| Compound | Space group | Case | Functional | Lowest q = 0 optical phonon frequency ν_opt (minus sign if imaginary) [cm-1] |
|---|---|---|---|---|
| SrAuGa | Pnma | - | SevenNet-l3i5 (machine-learned potential) | 37.20 |
| SrB6 | Pm-3m | uniaxial [110] strain of -2.25%, laterally clamped | PET-OMat-S (machine-learned potential) | 164.1 |
| Ni3Ti-type HfPd3 | - | - | r2SCAN | 66.88 |
| NaAuI6 | P-1 | - | PET-OMAD-S (machine-learned potential) | 26.90 |
| AlB2-type WB2 | - | - | PBEsol | 218.0 |
| ZrPt5Co2 | I4/mmm | - | SevenNet-l3i5 (machine-learned potential) | 53.14 |
| ordered Ta1.5Nb1.5W2Mo2 | Amm2 | Amm2 ordered phase, 67% dissimilar pairs | PET-OMat-S (machine-learned potential) | 51.72 |
| MoAu2 | P6/mmm | - | EAM (force field) | 11.21 |
| ScTiCu | P4/nmm | - | PET-OMat-S (machine-learned potential) | 99.20 |
| Lu2Pt3Pd3 | Pmmm | - | SevenNet-l3i5 (machine-learned potential) | 77.37 |
| Y3Ga5O12 | Ia-3d | - | PBEsol | 101.9 |
| HgZn3S2Te2 | R3m | - | Stillinger-Weber (force field) | 36.45 |
| ZrCuAl | P-62m | - | r2SCAN | 136.3 |
| ZnLuAlSe4 | I-4 | - | BEEF-vdW | 61.76 |
| HfMo3N2 | P4mm | - | PBEsol | 116.2 |
| ordered Hg0.75Zn0.25S0.25Te0.75 | R3m | - | Stillinger-Weber (force field) | 27.49 |